Q: What does LAK on r2SCAN geometries give for an O atom (bonded to 1 In and 2 Ga; 3.29 Å from the defect) at interstitial H (charge -1; as H on metal; nearest metals Ga at 1.7 Å, In at 2.1 Å, Ga at 2.5 Å, Ga at 3.1 Å and Ga at 3.4 Å) in amorphous In-Ga mixed oxide with a molar In-to-Ga ratio of 1:2 (remark: such values missed their lab check; a learned potential made the glass; usually not the lowest form at this charge)?
A: The ¹⁷O NMR quadrupolar coupling parameter C_Q is 2.73 MHz.